{"compound": "R-3m MgB9N(0001) on F-43m CdTe(111)B", "method": "r2SCAN+rVV10", "work of separation W_sep [J m-2]": 1.02, "closest atomic contact across the interface [Å]": 2.34, "interface dipole [eV]": -0.622}
{"compound": "Pm-3m NdZn(110) on R-3m B(01-12)", "method": "r2SCAN+rVV10", "closest atomic contact across the interface [Å]": 2.18, "interface dipole [eV]": -1.30}
{"compound": "Fm-3m LaBi(100) on P63/mmc Ru(0001)", "method": "r2SCAN+rVV10", "work of separation W_sep [J m-2]": 2.39, "closest atomic contact across the interface [Å]": 2.78, "work function of the film minus that of the substrate [eV]": -1.39}
{"compound": "Cmmm Ta5B6(111) on P63/mmc SrAgP(10-10)", "method": "r2SCAN+rVV10 with HSE06 band edges", "remark": "this method failed a lab check: a barrier's change between two metals on one substrate", "n-type SBH [eV]": 0.863, "p-type SBH [eV]": 0.0798}
{"compound": "P213 CoSi(110) on F-43m InP(110)", "method": "r2SCAN+rVV10 with HSE06 band edges", "remark": "this method failed a lab check: a barrier's change between two metals on one substrate", "n-type SBH [eV]": 0.207, "p-type SBH [eV]": 1.17}
{"compound": "cubic TiN (100) on inverse perovskite Ti3InN (100)", "method": "r2SCAN+rVV10", "work of separation W_sep [J m-2]": 4.24, "closest atomic contact across the interface [Å]": 2.05, "work function of the film minus that of the substrate [eV]": -0.892}
{"compound": "cubic CdSe (111)A on trigonal Ge2Sb2Te5 (0001)", "method": "r2SCAN+rVV10", "work of separation W_sep [J m-2]": 0.365, "closest atomic contact across the interface [Å]": 3.19, "interface dipole [eV]": 0.402}
{"compound": "MoSeTe on MoTe2", "method": "r2SCAN+rVV10 with HSE06 band edges", "conduction band discontinuity ΔEc (positive if higher in the top layer) [eV]": 0.277}